DFT results

| Compound | System | Functional | Remark | Core-level O 1s binding-energy shift (relative to O bonded to N in gaseous Co(CO)3(NO)) [eV] | Initial-state part of the O 1s shift (relative to O bonded to N in gaseous Co(CO)3(NO)) [eV] | Final-state (screening) part of the O 1s shift (relative to O bonded to N in gaseous Co(CO)3(NO)) [eV] |
|---|---|---|---|---|---|---|
| α-cristobalite SiO2(101) surface with 4.9 single silanol groups per nm² | O atom (in C2CoNO3; bonded to N; accepting an H bond from O) of the adsorbed product of the step Co(CO)3(NO) → Co(CO)2(NO)* + CO, adsorbed at an areal density of 0.61/nm² | r2SCAN ΔSCF on r2SCAN+rVV10 geometries | not checked against measurements; the product may have lower forms | -1.27 | -0.70 | -0.57 |